Computed values

[DFT-r2SCAN] In2SiF6 (Fm-3m): net magnetic moment = 0.00 μB/atom
[DFT-r2SCAN] Sc2NiGe6 (Cmmm): net magnetic moment = 0.00 μB/atom
[r²SCAN+rVV10] Zn2Be8Se7S3 (P1): net magnetic moment = 0.00 μB/atom
[r²SCANh] Cd15Be4InS20 (P1): net magnetic moment = 0.00 μB/atom
[r²SCAN+rVV10] NaW3S7 (P1): net magnetic moment = 0.00 μB/atom
[r²SCANh] AgMg23Cd7GaO32 (Cm): net magnetic moment = 0.00 μB/atom
[DFT-HSE06] NaPd2GaSe4 (P4/nmm): net magnetic moment = 0.00 μB/atom
[DFT-r2SCAN] ordered ThGe0.125Si0.875 (Cm): net magnetic moment = 0.00 μB/atom
[r²SCAN+rVV10] TlHf4Te5 (P-6m2): net magnetic moment = 0.00 μB/atom
[r²SCAN+rVV10] CdZnBeSe3 (C2221): net magnetic moment = 0.00 μB/atom
[DFT-r2SCAN] ZnZr4N3 (P6_3/mmc): net magnetic moment = 0.00 μB/atom
[DFT-r2SCAN] Y5AlTe4 (C2/m): net magnetic moment = 0.00 μB/atom
[DFT-r2SCAN] BaHf15O31 (P1): net magnetic moment = 0.00 μB/atom
[DFT-r2SCAN] Tl2TiF6 (P6_3mc): net magnetic moment = 0.00 μB/atom
[DFT-r2SCAN] Nb3Re (Fm-3m): net magnetic moment = 0.00 μB/atom
[DFT-r2SCAN] MgZnMoO5 (C2/m): net magnetic moment = 0.00 μB/atom
[DFT-r2SCAN] TbVSi (P4/nmm) (remark: 4f moments left out): net magnetic moment = 0.20 μB/atom
[DFT-r2SCAN] In2SeS2 (Cm): net magnetic moment = 0.00 μB/atom
[DFT-r2SCAN] Na3Y4AgSe2S6 (R-3m): net magnetic moment = 0.00 μB/atom
[r²SCAN+rVV10] Ba3La2Bi3 (P6_3/mcm): net magnetic moment = 0.00 μB/atom
[DFT-r2SCAN] ScInO (R-3m): net magnetic moment = 0.00 μB/atom
[DFT-r2SCAN] WPtSi4 (Cmce): net magnetic moment = 0.00 μB/atom
[DFT-r2SCAN] Nd2Be2O5 (C2/c) (remark: 4f moments left out): net magnetic moment = 0.00 μB/atom
[r²SCAN+rVV10] Cs2Na3Sc15In12Te32 (R-3m): net magnetic moment = 0.00 μB/atom
[r²SCAN+rVV10] wurtzite mercury sulfide (P6_3mc): net magnetic moment = 0.00 μB/atom
[HSEsol] In23NbSb8S48 (Pm): net magnetic moment = 0.00 μB/atom
[DFT-r2SCAN] HoBeSi (P6_3/mmc) (remark: 4f moments left out): net magnetic moment = 0.00 μB/atom
[r²SCAN+rVV10] ZnBe2O3 (Cmc2_1): net magnetic moment = 0.00 μB/atom
[r²SCAN+rVV10] Ca15GeSe6S10 (Im-3m): net magnetic moment = 0.00 μB/atom
[r²SCAN+rVV10] LiInSiTe4 (P222_1): net magnetic moment = 0.00 μB/atom
[r²SCANh] Rb4La4HfOsTa6O28 (Cm): net magnetic moment = 0.00 μB/atom
[DFT-r2SCAN] Zn3Ge7P6 (P-4m2): net magnetic moment = 0.00 μB/atom